DFT results

Crystal  Space group  measured  Theory  ΔEf [eV atom⁻¹]
hexagonal InGaO3  P63/mmc  -  DFT (r2SCAN)  -2.0
pyrite-type ruthenium disulfide  #205  formation enthalpy -201 kJ/mol  hybrid DFT (HSE06)  -0.8
PtS  P42/mmc  formation enthalpy -82.4 kJ/mol (cooperite, 298.15 K)  vdW-DF-cx  -0.4
body-centered cubic silver phosphate  -  formation enthalpy -990 kJ/mol (cubic, 298 K)  RPBE  -1.0